Computed values

[HSE06] α-Al2O3 in R-3c, Ga on Al's site next to a vacancy of Al, charge -1, spin 1, about C1 symmetry, nucleus: Al with 6 O at 1.83 to 1.96 Å, 8.25 Å from the atom with the most spin: e²qQ/h of ²⁷Al = -1.90 MHz, electric field gradient asymmetry parameter = 0.32, net unpaired spin inside the atomic Voronoi polyhedron = -0.007 electrons, s-projected spin magnetization within the atom's PAW sphere = -0.003 electrons, integrated p spin density inside the atomic PAW sphere = -0.005 electrons, d contribution to the site's PAW-sphere spin magnetisation = -0.001 electrons
[DD-PBE0 on HSE06 geometries] 2H-AlN, Hf dopant on an Al site next to the N self-interstitial, charge +1, spin 1/2, about C1 symmetry, nucleus: Al with 4 N at 1.86 to 1.93 Å, 2.35 Å from the atom with the most spin: e²qQ/h of ²⁷Al = 12.7 MHz, net unpaired spin inside the atomic Voronoi polyhedron = 0.019 electrons